Computed values

crystal & case & theory & remark & result \\
\hline
amorphous InGaZnO4 surface at a coverage of 6.9 OH per nm² & Cl atom (bonded to Si, and to Zn of the surface) of intact adsorbed Si2Cl6, coverage 0.86 per nm² & PBEsol ΔSCF on r2SCAN+rVV10 geometries & its lab check passed, but had no case like this; one small patch, and a learned potential made the glass; the surface is metastable, as it has a lower form; at best metastable, as a reacted form is lower; a bond of the surface opens & Cl 2p3/2 core ionization energy (relative to the vacuum level of the surface with no adsorbate, calibrated using one experimental peak) 203.67 eV \\
otherwise H-passivated 4H-SiC(0001) surface with bilayer-high steps & reaction BH2* → BH* + H* (decomposition of an adsorbed fragment; the group's H moves to a surface C atom that is two bonds from its site) at two neighbouring atoms of a step's edge (C-BH2 and bare C), 2.62 nm² cell & rev-vdW-DF2//r2SCAN+rVV10 & r2SCAN+rVV10 missed its lab check on barriers; other bonds change too & reverse activation barrier Ea(rev) 1.42 eV \\
amorphous SiBCN with 8 at.% H (Si28B24N54C8H10 model) & one N2 molecule, at one cell's bottleneck, in a ring of 8 Si, 3 B and 11 N atoms, centred 1.91 Å from the nearest atom of the undisturbed glass, closest contact N to H 2.21 Å & PBE0-D3(BJ) on r2SCAN+rVV10 geometries & not checked against measurements; the glass is a bond-switching model; for the intact gas, which may also react with the glass & ETS − E_gas for permeation (TS: highest point of the easiest path through the glass, gas: free-gas reference state) 1.13 eV \\
Ru(0001) (clean) vs. a-SiO2 (4.1 OH nm⁻²) & initial uptake of RuO4 after the inhibitor aniline (100 Pa; a full layer wherever it stays), precursor at 10 Pa & transition-state theory on r2SCAN+rVV10 (no better than guessing on published processes) & this method missed its lab check on sticking probabilities; first steps on ideal surfaces, not a film's selectivity; one patch of a glass that a learned potential made; the limits are for a further step that takes 1 s or no time; the slab has a lower form; this approach missed its lab check on selectivity; uptake on Ru(0001) may be too high & lower bound on log10 of the ratio of uptake rates, Ru(0001) to SiO2, at 150 °C 11.3; lower bound on log10 of the ratio of uptake rates, Ru(0001) to SiO2, at 250 °C 10.0; lower bound on log10 of the ratio of uptake rates, Ru(0001) to SiO2, at 350 °C 9.1; upper estimate of log10 of the uptake rate on Ru(0001) relative to SiO2 at 150 °C 23.4; upper estimate of log10 of the uptake rate on Ru(0001) relative to SiO2 at 250 °C 22.0; upper estimate of log10 of the uptake rate on Ru(0001) relative to SiO2 at 350 °C 21.1 \\
reaction Ti(CH3CH(CH3)O)3N* → Ti(CH3CH(CH3)O)2N* + CH3CH(CH3)O* on N/Ti-terminated TiN(100) & - & rev-vdW-DF2 & - & length of the breaking Ti-O bond in the transition state 3.44 Å; magnitude of the TS imaginary frequency with the slab atoms held fixed 56 cm^-1; net charge on the adsorbate at the saddle point (Bader partitioning) -1.43 e; ZPE correction to the forward barrier -0.02 eV \\
P substitution for W at the (103)[010] symmetric tilt GB in C11b-type WSi2 & most stable site, one solute atom per 1.00 nm² & r2SCAN & - & solute-to-nearest-Si distance for the P solute 2.26 Å; solute-to-nearest-W distance for the P solute 2.62 Å; Bader partial charge of the P impurity atom -1.39 e; Voronoi volume of the P solute 13.9 Å³ \\
amorphous In-Ga oxide (In:Ga = 1:5) & O atom (bonded to 1 In and 2 Ga; to 1 In and 3 Ga without the defect; 3.63 Å from the defect) at interstitial H (charge -1; as a hydroxyl; nearest metals Ga at 2.5 Å, In at 2.5 Å, Ga at 2.5 Å, Ga at 2.8 Å and In at 2.9 Å) & HSE06 on r2SCAN geometries & such values missed their lab check; a learned potential made the glass; metals trap two of the electrons, and in HSE06 such forms are almost never as stable as charge +1 & ¹⁷O C_Q -4.20 MHz \\
the gas-phase dissociative ionization e⁻ + ReOCl → ReO⁺ + Cl + 2 e⁻ & - & PBE0-D3(BJ)//ωB97X-D3(BJ) & not checked against measurements; a ground state's spin is unsure & thermochemical reaction threshold ΔE(0 K) 13.16 eV \\
bare (0001) face of ruthenium & inhibitor layer of 1-hexene (bound by BuCHCH2 → C6H11* + ½ H2), 1.57 nm² cell, 0.6 molecules per nm² & r2SCAN+rVV10 & - & work function 4.50 eV \\
a 6-atom Rh cluster on bare MgO(100) & lowest form found, unreacted with the surface & rev-vdW-DF2 & the same calculation in r2SCAN+rVV10 missed its lab check; the program warned about an electronic state & energy per atom to break the cluster up completely into isolated adatoms on the surface 2.22 eV; energy to remove one atom from the cluster as an isolated adatom 3.03 eV; energy per atom relative to the bulk metal 2.17 eV; per-atom atomization energy of the supported cluster, to free atoms and the bare surface 3.94 eV; energy to split into supported clusters of 4 and 2 atoms 4.48 eV; energy to split into supported clusters of 3 and 3 atoms 4.71 eV \\
thermal (plasma-free) ALD of Mo on Mo(110), MoO2I2 + CH3CH(CH3)OH chemistry & doses: 10 Pa for 2 s then 100 Pa for 10 s, with 5 s purges & a mean-field microkinetic model on r2SCAN+rVV10//rev-vdW-DF2 (worse than guessing on published processes) & this model missed its lab check; saturation is unsure, as dense layers rebuild the surface; no growth of Mo, with solid MoO2 favoured; that may be false, as this functional puts deposition too far uphill & net Mo atom uptake per ALD cycle at 100 °C 0.00 atoms/nm²; net Mo atom uptake per ALD cycle at 400 °C 0.00 atoms/nm² \\
2H-aluminium nitride & vacancy–O defect pair (V_N–O_N), charge -1, spin 1/2, about Cs symmetry, nucleus: Al with 4 N at 1.86 to 1.90 Å, 5.2 Å from the atom with the most spin, mean of 2 alike & HSE06 & the isotropic part lacks core polarization & ²⁷Al principal hyperfine constant Aii (smallest in magnitude) 23.9 MHz; intermediate-magnitude principal value of the ²⁷Al hyperfine tensor 24.0 MHz; largest-magnitude principal value of the ²⁷Al hyperfine tensor 28.9 MHz \\